DFT-r2SCAN predicts that KLiS (No. 129) has an in-plane (ab) electron effective mass of 0.42 mₑ and an effective mass of electrons along the crystallographic c axis of 0.33 mₑ.